Simulation summary

With r2SCAN+U+rVV10, we obtain for CsNpVCl6 [P312] a magnetic moment of 0.00 μB/atom.